DFT results

- tetragonal Sr₃Ga₂O₆ (#139), lithium in an interstitial position (Liᵢ): the study of a defect (r²SCAN, against HSE06's band edges) E_form (mid-gap Fermi level, growth conditions favoring the defect) 0.25 eV, interstitial formation energy at mid-gap (elemental reference) -1.00 eV